First-principles data

compound & space group & case & method & remark & defect formation enthalpy ΔHf [eV] \\
\hline
MgCd5Te6 & P-4m2 & neutral Cd interstitial, 24-atom cell, from the pure elements & r²SCAN & doubtful & 1.82 \\
Au2ScMg & P6_3/mmc & neutral Au vacancy defect, 32 atoms per supercell, pure elements as reference & PET-OMAD-S (machine-learned potential) & - & 1.82 \\
barium disilicide & P4_332 & neutral Si self-interstitial, 24-atom host supercell, Si-rich regime & r²SCAN & - & 2.54 \\
Ta2Mo & P-3m1 & neutral Mo vacancy, 36-atom cell, Ta-rich & r²SCAN & - & 3.45 \\
Al2In3P4Sb & Cm & neutral In vacancy defect (site 3 of 3), 30 atoms per supercell, pure elements as reference & GGA-PBEsol & doubtful & 3.81 \\
Ni7Y3Ge4 & C2/m & neutral Y vacancy defect (site 2 of 2), 28 atoms per supercell, pure elements as reference & r²SCAN & - & 4.02 \\
K3Nb2BiO9 & P-3m1 & neutral K vacancy (site 2 of 2), 30-atom cell, from the pure elements & SCAN+rVV10 & doubtful: it includes the strain energy of another functional's geometry & 5.26 \\
W2CaB6 & Immm & neutral N interstitial defect, 27 atoms per supercell, pure elements as reference & rMS-RPBEl & doubtful: it includes the strain energy of another functional's geometry & 1.82 \\
RhMg2Ca & Cmcm & neutral Ca vacancy defect, 32 atoms per supercell, pure elements as reference & GGA-PBEsol & doubtful & 2.61 \\
USAs & P4/nmm & neutral antisite As on the S sublattice, 24 atoms per supercell, pure elements as reference & PET-OMat-S (machine-learned potential) & - & 1.34 \\
Ga6Se5S & P3m1 & neutral Ga vacancy (site 6 of 6), 36-atom cell, from the pure elements & r2SCAN+rVV10 & doubtful: it includes the strain energy of another functional's geometry & 3.05 \\
Co2AlGe & P4/mmm & neutral Al vacancy, 32-atom cell, from the pure elements & r2SCAN+rVV10 & - & 1.74 \\
Y4TeSe2 & R-3m & neutral Y vacancy defect (6-fold site), 28 atoms per supercell, pure elements as reference & r2SCAN+SOC & doubtful: it includes the strain energy of another functional's geometry & 0.91 \\
In3PSb2 & P-3m1 & neutral antisite P on the Sb sublattice, 24 atoms per supercell, pure elements as reference & PET-OMat-S (machine-learned potential) & - & 0.16 \\
Cd6S2SeTe3 & Cm & neutral Cu interstitial defect, 36 atoms per supercell, pure elements as reference & MACE-MPA-0 (machine-learned potential) & - & 1.07 \\
VLa2MgO6 & R-3 & neutral antisite vanadium on the La sublattice, 30 atoms per supercell, pure elements as reference & r²SCAN & - & 4.92 \\